Calculated properties

Crystal, Space group, Method, Result
CaSi2O5, P-1, DFT (r2SCAN), "fraction of the positive contribution to thermal expansion canceled by modes with negative Grüneisen parameters at 300 K (r2SCAN) 0.00 %; direction-averaged CLTE at 300 K (full QHA with r2SCAN) 8.5 ×10⁻⁶ K⁻¹; Eα² at 300 K (Young's modulus E, mean linear CTE α from r2SCAN) 14.1 J/(m³ K²)"
Heusler Co2ZrSn, Fm-3m, DFT (r2SCAN), fraction of the positive contribution to thermal expansion canceled by modes with negative Grüneisen parameters at 300 K (r2SCAN) 0.00 %; direction-averaged CLTE at 300 K (full QHA with r2SCAN) 9.8 ×10⁻⁶ K⁻¹